Calculated properties

Task: estimate the PBEsol result for cubic Pd₃Ru in Pm-3m (remark: doubtful).
Answer: DOS within ~0.2 eV of EF 1.516 states/eV per atom and mean Fermi velocity ⟨vF⟩ 3.137 10⁵ m/s

Q: What does LDA give for In4NAs3 in Amm2 (on the lattice of In4NP3)?
A: The DOS within ~0.2 eV of EF is 0.152 states/eV per atom.